We ran r²SCAN+rVV10 + harmonic transition-state theory on rescaled rev-vdW-DF2 geometries and vibrations on N ingress at the Al-terminated (100) face of RuAl (1.4 N nm⁻², initial state: lowest-energy site ≤ 2.15 Å deep, final state: lowest-energy site 2.15–4.3 Å deep) (remark: not checked against measurements) and found that its log₁₀ rate constant (s⁻¹) at 200 °C is -7.8, its log₁₀ rate constant (s⁻¹) at 300 °C is -4.1 and its log₁₀ rate constant (s⁻¹) at 400 °C is -1.5.

We ran rev-vdW-DF2 + harmonic transition-state theory on B diffusion into the Ta(110) surface (B at 1.6 at./nm², from its strongest binding site on the surface to its strongest within 2.15 Å below it) (remark: not checked against measurements) and found that its log₁₀ rate constant (s⁻¹) at 200 °C is 2.6, its log₁₀ rate constant (s⁻¹) at 300 °C is 4.4 and its log₁₀ rate constant (s⁻¹) at 400 °C is 5.6.

When the reaction Si-Si + NH3 → Si-NH2 + H-Si of one molecule with one Si-Si bond in hydrogenated amorphous silicon, with 10% H (modelled as H12Si108) (at one 2.36 Å bond picked as typical, with the attacked Si bonded to 4 Si, and the leaving Si to 4 Si at angles of 88°, 102° and 111° to the bond) is calculated with transition-state theory on r²SCAN+rVV10 (remark: not checked against measurements; a learned potential made the glass; other bonds change too; may be several orders of magnitude too high; includes the molecule's move from another atom, where it may react more easily; a higher saddle may lie on the way; no tunnelling or back reaction), the log10(k/s⁻¹) at 25 °C, with the molecule already next to the bond is -17.2.

When O diffusion into the Rh(111) surface (1.8 O nm⁻², initial state: lowest-energy site ≤ 2.15 Å deep, final state: lowest-energy site 2.15–4.3 Å deep) is calculated with RPBE + harmonic transition-state theory on rescaled rev-vdW-DF2 geometries and vibrations, the log₁₀ rate constant (s⁻¹) at 200 °C is -8.4, the log₁₀ rate constant (s⁻¹) at 300 °C is -4.6 and the log₁₀ rate constant (s⁻¹) at 400 °C is -2.0.

When outward diffusion of H at the Pt(111) surface (2.1 H atoms/nm², from its most stable site up to 2.15 Å deep to that on the surface, no tunneling) is calculated with rev-vdW-DF2 + harmonic transition-state theory, the log₁₀ rate constant (s⁻¹) at 200 °C is 12.9, the log₁₀ rate constant (s⁻¹) at 300 °C is 13.0 and the log₁₀ rate constant (s⁻¹) at 400 °C is 13.1.

When the gas-phase reaction CH3CH(CH3)NC(CH3)NC(CH3)CH3 → CH3C(CH3)NC(CH3)NH + CH3CHCH2 is calculated with transition-state theory on r²SCAN-D4//PBE0-D3(BJ) with Lindemann falloff (remark: the same calculation in ωB97M-V missed its lab check on main-group rates), the lg(k/s⁻¹) at 300 °C in 100 Pa of N<sub>2</sub> is -9.5.

When hydrogen outdiffusion at the molybdenum (110) surface (the most weakly bound atom of an adsorbed layer of 14.3 H atoms/nm² (8 per cell), with the others left on the surface, from its most stable site 2.15 to 4.3 Å deep to that up to 2.15 Å deep, no tunneling) is calculated with rev-vdW-DF2 + harmonic transition-state theory (remark: not checked against measurements), the log₁₀ rate constant (s⁻¹) at 200 °C is 10.5, the log₁₀ rate constant (s⁻¹) at 300 °C is 11.0 and the log₁₀ rate constant (s⁻¹) at 400 °C is 11.4.

We ran transition-state theory on r²SCAN-D4//PBE0-D3(BJ) with Lindemann falloff on the gas-phase reaction Al(CH3O)(CH3)2 → AlH(CH3)2 + HCHO (remark: the same calculation in ωB97M-V missed its lab check on main-group rates; the saddle lies below the separated products) and found that its lg(k/s⁻¹) at 300 °C in 100 Pa of N<sub>2</sub> is -4.1.